DFT results

| compound | symmetry | system | measured | functional | remark | result |
|---|---|---|---|---|---|---|
| HfO2 | P42/nmc | - | HfO2 (PbCl2 type, Pnma): bulk modulus = 340 GPa | LDA | - | compression modulus 227 GPa |
| KYCuO3 | #44 | - | - | revPBE | doubtful: it includes the strain energy of another functional's geometry | formation enthalpy -1.69 eV/atom |
| cubic NbN | - | - | - | AM05 | - | average band velocity magnitude at EF 9.024 10⁵ m/s |
| TlCl | Fm-3m | - | TlCl (cubic, Pm-3m): band gap = 3.2 eV | HSE06@PBE | - | theoretical VBM–CBM gap 3.25 eV |
| GaSb | - | - | - | PBE+D3 | - | atomic volume 29.8 Å³/atom |
| ScHg3C | #221 | - | - | LDA | - | formation enthalpy 0.83 eV/atom |
| LiBC | P63/mmc | - | - | PBEsol+D3(BJ) | - | theoretical minimum direct band gap 1.345 eV |
| Y2In3Al2N7 | #160 | - | - | GGA-PBEsol | - | D_calc 6.738 g/cm3; average nearest-neighbor distance 2.262 Å; a 3.243 Å; cell length c 54.73 Å; mean In-site bond distance (CN = 6) 2.317 Å |
| ZnMnO3 | R-3 | - | a = 4.965, c = 13.8 Å (trigonal) | PBE+U | - | a 5.047 Å; cell length c 13.96 Å |
| Ag2TaNbO6 | #83 | - | - | GGA-PBEsol | - | reciprocal of the direction-averaged inverse hole effective mass 0.695 m_0 |
| ordered WSe1.5S0.5 | #8 | - | - | r2SCAN+rVV10 | - | reciprocal of the direction-averaged inverse hole effective mass 0.808 m_0 |
| AlBNAs | #160 | fixed AlBNP cell | - | GGA-PBEsol | without LO-TO splitting | ω_max(Γ) 915 1/cm |